DFT results

| formula | symmetry | theory | result |
|---|---|---|---|
| C10H12CuN2O8S2 | P2_1/c | r2SCAN+rVV10 | electric field gradient Vzz at N -5.54 ×10²¹ V/m²; EFG asymmetry parameter η at the N site 0.04; N quadrupolar coupling magnitude 2.74 MHz; highest nuclear quadrupole resonance frequency of nitrogen 2.08 MHz; electric field gradient Vzz at Cu -12.1 ×10²¹ V/m²; EFG asymmetry parameter η at the Cu site 0.05 |
| BaB2Br8 | C2/c | r2SCAN+rVV10 | electric field gradient Vzz at Ba 3.86 ×10²¹ V/m²; EFG asymmetry parameter η at the Ba site 0.19; Ba quadrupolar coupling magnitude 22.0 MHz; highest nuclear quadrupole resonance frequency of barium 11.1 MHz; electric field gradient Vzz at B -0.61 ×10²¹ V/m²; EFG asymmetry parameter η at the B site 0.66 |
| CdMnCr4Se8 | F-43m | DFT-r2SCAN | electric field gradient Vzz at Cd 0.00 ×10²¹ V/m²; electric field gradient Vzz at Mn 0.00 ×10²¹ V/m²; electric field gradient Vzz at Cr -1.02 ×10²¹ V/m²; EFG asymmetry parameter η at the Cr site 0.00; Cr quadrupolar coupling magnitude 3.71 MHz; highest nuclear quadrupole resonance frequency of chromium 1.85 MHz |
| CoNi2Rh | I4/mmm | DFT-r2SCAN | electric field gradient Vzz at Co -1.95 ×10²¹ V/m²; EFG asymmetry parameter η at the Co site 0.00; Co quadrupolar coupling magnitude 19.8 MHz; highest nuclear quadrupole resonance frequency of cobalt 4.23 MHz; electric field gradient Vzz at Ni -2.27 ×10²¹ V/m²; EFG asymmetry parameter η at the Ni site 0.00 |
| Sc3CuGa3Ge2 | P-62m | DFT-r2SCAN | electric field gradient Vzz at Sc 0.94 ×10²¹ V/m²; EFG asymmetry parameter η at the Sc site 0.17; Sc quadrupolar coupling magnitude 4.99 MHz; highest nuclear quadrupole resonance frequency of scandium 1.07 MHz; electric field gradient Vzz at Cu -2.29 ×10²¹ V/m²; EFG asymmetry parameter η at the Cu site 0.00 |
| NaTlTiCl6 | P312 | r2SCAN+rVV10 | electric field gradient Vzz at Na 0.31 ×10²¹ V/m²; EFG asymmetry parameter η at the Na site 0.00; Na quadrupolar coupling magnitude 0.785 MHz; highest nuclear quadrupole resonance frequency of sodium 0.393 MHz; electric field gradient Vzz at Tl -0.97 ×10²¹ V/m²; EFG asymmetry parameter η at the Tl site 0.00 |
| Y2CuZn3Ga4 | P-4m2 | DFT-r2SCAN | electric field gradient Vzz at Y 3.92 ×10²¹ V/m²; EFG asymmetry parameter η at the Y site 0.19; electric field gradient Vzz at Cu -1.17 ×10²¹ V/m²; EFG asymmetry parameter η at the Cu site 0.00; Cu quadrupolar coupling magnitude 6.24 MHz; highest nuclear quadrupole resonance frequency of copper 3.12 MHz |
| Li4SrIn8 | I4/mmm | DFT-r2SCAN | electric field gradient Vzz at Li 0.02 ×10²¹ V/m²; electric field gradient Vzz at Sr 1.75 ×10²¹ V/m²; EFG asymmetry parameter η at the Sr site 0.00; Sr quadrupolar coupling magnitude 12.9 MHz; highest nuclear quadrupole resonance frequency of strontium 2.15 MHz |
| SrCO3 | C2/m | DFT-r2SCAN | electric field gradient Vzz at C 3.11 ×10²¹ V/m²; EFG asymmetry parameter η at the C site 0.09 |
| Ba2AuZn3In4 | P-4m2 | DFT-r2SCAN | electric field gradient Vzz at Ba 2.03 ×10²¹ V/m²; EFG asymmetry parameter η at the Ba site 0.50; Ba quadrupolar coupling magnitude 11.6 MHz; highest nuclear quadrupole resonance frequency of barium 6.02 MHz |
| Fe2Ga2S5 | P6_3/mmc | r2SCAN+rVV10 | electric field gradient Vzz at Fe -3.97 ×10²¹ V/m²; EFG asymmetry parameter η at the Fe site 0.82; electric field gradient Vzz at Ga -6.31 ×10²¹ V/m²; EFG asymmetry parameter η at the Ga site 0.02; Ga quadrupolar coupling magnitude 26.1 MHz; highest nuclear quadrupole resonance frequency of gallium 13.0 MHz |
| La2IBr2 | C2/m | r2SCAN+rVV10 | electric field gradient Vzz at I -17.8 ×10²¹ V/m²; EFG asymmetry parameter η at the I site 0.78; I quadrupolar coupling magnitude 296 MHz; highest nuclear quadrupole resonance frequency of iodine 81.1 MHz |